Calculated properties

| Crystal | Symmetry | Functional | V/N [Å^3/atom] |
|---|---|---|---|
| NaIr2Si2 | I4/mmm | r²SCAN | 16 |
| Ac2Mo3S12 | #15 | r²SCAN | 27 |
| Sc3WRu4 | #123 | r²SCAN | 16 |
| Ba12Sr5RhU6O36 | #2 | HSE | 17 |